Q: What does r2SCAN + Landauer transport give for Mo at the Σ7 (321)[-111] symmetric tilt grain boundary in fcc Ir (substituting for Ir, 3.62 solute atoms per nm²) (remark: this method missed its lab check on pure metals' clean boundaries; the solute hardly binds there; the solute's site lies off the boundary plane; may not be converged)?
A: The solute-induced increase in specific grain boundary resistance is 0.181 fΩ m², the specific resistance is 0.936 fΩ m², the mean electron reflection probability is 65.2 % and the area-normalized Landauer conductance is 0.6969 ×10¹⁵ S/m².